First-principles data

According to PBE0, Mg3Zn2CdO6 in Pm (remark: doubtful: it includes the strain energy of another functional's geometry) has a ΔE_mix vs. Pm MgZnO2 and Pm MgCdO2 of 7.22 meV/atom.